Simulation summary

RPBE gives B at the Ir/TaN coincidence phase boundary, (111) plane of Ir against the Ta-terminated (0001) plane of WC-type TaN (area per solute 1.02 nm², supercell with 16:13 surface cells, rotation angle 13.9°, in-plane strains in TaN of 2.7% and 2.7%) (remark: the same calculation in r2SCAN missed its lab check; an idealized interface, with no sites tried inside the TaN; the conductor would break within itself first) a Rice-Wang change in the work of separation per solute atom (negative if embrittling) (solute on the TaN fracture surface) of -0.17 eV.